Calculated properties

* gas-phase bond fission of NbOBr yielding NbBr + O: CCSD(T)//ωB97X-D3(BJ) (remark: not checked against measurements; some of this molecule's thresholds have a large triples correction) bond strength (BDE, 0 K) 7.68 eV